Simulation summary

| crystal | space group | case | theory | remark | result |
|---|---|---|---|---|---|
| Cd5S2SeTe2 | I-4m2 | -1.2% uniaxial strain along [001] | AM05 | - | E_strained − E_unstrained 0.316 meV/atom; uniaxial normal stress (compression negative) -0.289 GPa |
| GeSi5N8 | Pm | +1.5% biaxial strain in the (001) plane | PET-OMAD-S (machine-learned potential) | - | E_strained − E_unstrained 6.186 meV/atom; ⟨σ∥⟩ (tension positive) 6.027 GPa |
| MoWO6 | Amm2 | +1.6% biaxial strain in the (001) plane, other dimensions held | DFT (LDA) | doubtful: it includes the strain energy of another functional's geometry | E_strained − E_unstrained 16.73 meV/atom |
| WZ indium arsenide | - | +2% biaxial strain in the (0001) plane | DFT-PBE | - | E_strained − E_unstrained 7.339 meV/atom; ⟨σ∥⟩ (tension positive) 1.939 GPa |
| SnGe4SeTe4 | Cm | +1% biaxial strain in the (010) plane | DFT-PBEsol | - | E_strained − E_unstrained 1.386 meV/atom; ⟨σ∥⟩ (tension positive) 0.898 GPa |
| C14 Laves phase TiFe2 | - | -1% biaxial strain in the (11-20) plane | EAM (force field) | - | E_strained − E_unstrained 2.665 meV/atom; ⟨σ∥⟩ (tension positive) -3.220 GPa |
| monoclinic hafnium oxide | - | +2% biaxial strain in the (001) plane | PET-OMat-S (machine-learned potential) | - | E_strained − E_unstrained 11.31 meV/atom; ⟨σ∥⟩ (tension positive) 7.617 GPa |
| In4P3As | Cm | +0.5% biaxial strain in the (001) plane | GFN1-xTB (tight binding) | - | E_strained − E_unstrained 0.363 meV/atom; ⟨σ∥⟩ (tension positive) 0.428 GPa |
| In6GaSb7 | R3m | -1.6% biaxial strain in the (0001) plane | DFT-PBE | - | E_strained − E_unstrained 4.789 meV/atom; ⟨σ∥⟩ (tension positive) -1.375 GPa |
| Sn3Si5 | R3m | +2.4% biaxial strain in the (0001) plane | DFT (LDA) | doubtful | E_strained − E_unstrained 13.11 meV/atom |
| gallium nitride | - | -1.5% biaxial strain in the (0001) plane | DFT-PBEsol | - | E_strained − E_unstrained 7.179 meV/atom; ⟨σ∥⟩ (tension positive) -6.803 GPa |
| Co5Ni | P2/m | -0.75% biaxial strain in the (001) plane | EAM (force field) | - | E_strained − E_unstrained 1.438 meV/atom; ⟨σ∥⟩ (tension positive) -2.644 GPa |
| 15R-SiC | R3m | +2.4% biaxial strain in the (0001) plane, other dimensions held | Vashishta (force field) | - | E_strained − E_unstrained 18.32 meV/atom; ⟨σ∥⟩ (tension positive) 10.95 GPa |
| Pd4Se3S5 | R3 | +3% biaxial strain in the (10-10) plane, other dimensions held | DFT-r2SCAN | doubtful | E_strained − E_unstrained 19.48 meV/atom |
| α-chromia | - | -1.5% uniaxial strain along [0001] | MACE-MPA-0 (machine-learned potential) | - | E_strained − E_unstrained 1.600 meV/atom; uniaxial normal stress (compression negative) -3.385 GPa |
| rock-salt tin arsenide | Fm-3m | +2.4% shear strain between [110] and [001] | DFT-PBEsol | doubtful: the k-mesh, or the interpolation on it, may be too coarse | E_strained − E_unstrained 0.900 meV/atom; shear component of the stress tensor 0.604 GPa |
| BaSrRu2O6 | Imm2 | +0.5% biaxial strain in the (001) plane | SevenNet-0 (machine-learned potential) | - | E_strained − E_unstrained 0.431 meV/atom; ⟨σ∥⟩ (tension positive) 1.040 GPa |
| SnSi3C4 | P-43m | +1% biaxial strain in the (111) plane | MACE-MPA-0 (machine-learned potential) | - | E_strained − E_unstrained 3.049 meV/atom; ⟨σ∥⟩ (tension positive) 4.097 GPa |
| In3Ga2As5 | I-4m2 | -1.5% biaxial strain in the (100) plane | LAK | - | E_strained − E_unstrained 4.860 meV/atom; ⟨σ∥⟩ (tension positive) -1.815 GPa |
| HfZr2TiO8 | I-4 | +1% uniaxial strain along [110] | MACE-MPA-0 (machine-learned potential) | - | E_strained − E_unstrained -0.426 meV/atom; uniaxial normal stress (compression negative) -1.048 GPa |
| W4S3Se5 | P3m1 | +2.25% uniaxial strain along [0001] | GFN1-xTB (tight binding) | - | E_strained − E_unstrained 1.990 meV/atom; uniaxial normal stress (compression negative) 1.472 GPa |
| Li2TaNbO6 | R-3 | +1.5% shear strain between [11-20] and [1-100] | SevenNet-l3i5+D3(BJ) (machine-learned potential) | - | E_strained − E_unstrained 0.692 meV/atom; shear component of the stress tensor 1.370 GPa |
| SnGe2O6 | C2 | +2.4% biaxial strain in the (001) plane, other dimensions held | DFT-PBE | - | E_strained − E_unstrained 2.471 meV/atom; ⟨σ∥⟩ (tension positive) 1.360 GPa |
| CaCdZn2O4 | Amm2 | +3% biaxial strain in the (010) plane, other dimensions held | PET-OMat-S+D3(BJ) (machine-learned potential) | - | E_strained − E_unstrained 19.93 meV/atom; ⟨σ∥⟩ (tension positive) 6.630 GPa |